* CoFe₁₈Ho₅As₁₂ in P6̄2m: r²SCAN average volume per atom 15.3 Å³ per atom